Calculated properties

r2SCAN run on a-GaZnO (Ga:Zn = 5:1), Ga atom (bonded to 4 O; 3.85 Å from the defect) at an O vacancy (charge +2; the missing O was bonded to 2 Ga and 1 Zn; nearest metals Ga at 2.1 Å, Ga at 2.5 Å, Zn at 2.6 Å, Ga at 2.9 Å and Ga at 3.3 Å) (remark: not checked against measurements; a learned potential made the glass; includes a lasting rearrangement of the glass; without the cell's charged background, about 0.2 eV higher per unit of positive charge; with the core hole its sign may differ) finished: initial-state Ga 1s binding-energy shift (relative to its element's mean in the defect-free film) = 0.21 eV, initial-state Ga 1s binding-energy shift (relative to the same atom without the defect) = 0.04 eV